DFT results

Calculations on Cs4Mg2Zn2As3P [Fmm2] with DFT (PBEsol) yield an elastic Debye temperature of 198.5 K.